| crystal | system | method | remark | stable charge with the Fermi level at the VBM of amorphous InGaZnO4 [e] |
|---|---|---|---|---|
| O vacancy plus added NH near the interface between amorphous SiO2 and the amorphous InGaZnO4 beneath it | 6.4 Å into the amorphous InGaZnO4 from interface 1 | HISS | one site in one model; shallow levels aren't counted; the passivant doesn't stay bonded at the defect; a nearby site is lower; a lower state of another sort isn't counted; includes a wider rearrangement of the stack; a more oxidized form may be more stable | 6 |